- the reaction Mo(acac)3(g) + 3/4 (CH3)2NNH2(g) → Mo(s) + 3/4 CH3NCH2(g) + 45/8 C2H4(g) + 3 CO2(g) + 3/4 HCN(g), acac: acetylacetonate: rev-vdW-DF2 (remark: this method missed its lab check, putting depositions too far uphill) electronic reaction energy ΔEr 5.84 eV, free energy change of the reaction at 200 °C, 1 bar of each gas -1.03 eV, free energy change of the reaction at 300 °C, 1 bar of each gas -2.33 eV, free energy change of the reaction at 400 °C, 1 bar of each gas -3.61 eV
- reaction RhCl(PF3)2(g) + 1/4 CH3OH(g) + 1/8 O2(g) → Rh(s) + 2 PF3(g) + 1/4 CO2(g) + HCl(g): r2SCAN+rVV10//rev-vdW-DF2 (remark: this method missed its lab check, putting depositions too far uphill) electronic reaction energy ΔEr 0.00 eV, free energy change of the reaction at 200 °C, 1 bar of each gas -1.42 eV, free energy change of the reaction at 300 °C, 1 bar of each gas -1.68 eV, free energy change of the reaction at 400 °C, 1 bar of each gas -1.93 eV